Calculated properties

1. clean Ru(0001), reaction C5H9O2* → C5H9O* + O* at a full inhibitor layer of pivalic acid (bound by tBuCOOH → C5H9O2* + ½ H2; 3.8 per nm²), 1.57 nm² periodic slab model: rev-vdW-DF2//r²SCAN+rVV10 (remark: r2SCAN+rVV10 missed its lab check on layers' densities and losses) activation barrier 0.88 eV
2. interstitial H in amorphous InGaZnO₄ (cooling rate of 3 × 10¹² K/s), averaged over sites, EF = CBM, ½H₂ reference: DD-PBE0 (remark: a learned potential made the glass; not checked against measurements; some of its traps are shallow in r2SCAN, and may ionise in a larger cell) formation energy (charge -1) 0.47 eV
3. alpha-quartz silica, Pd(Si) center, N↑ − N↓ equivalent to 2 μB at q = 0 and 1 μB at q = -1, higher-lying local minimum at q = 0: HISS (remark: a lower state was found; such barriers missed their lab check, and real ones can be far lower) classical capture barrier from the configuration-coordinate curves (hole capture at charge -1) 1.34 eV, Marcus capture barrier (hole capture at charge -1) 0.91 eV
4. BH₃ adsorbed on the hydroxylated monoclinic HfO₂ (1̄11) surface (2.3 terminal OH/nm² and 2.3 bridging OH/nm²), molecular adsorption, coverage 0.76 nm⁻²: r²SCAN+rVV10 (remark: not checked against measurements) adsorption energy (against half a free B2H6 molecule) -0.98 eV
5. Si(111), with one OH on each top Si atom, reaction O-H* + MoO2Cl2 → O-MoO2Cl* + HCl (first ligand exchange), 1.15 nm² simulation cell: HSE06-D3(BJ)//r²SCAN+rVV10 (remark: r2SCAN+rVV10 missed its lab check on barriers) activation barrier (from the adsorbed state) 0.89 eV, transition-state energy (relative to the separated reactants) -0.12 eV, reverse barrier (from the adsorbed products) 0.73 eV, overall barrier (largest rise from any state to a later one, desorption included) 0.89 eV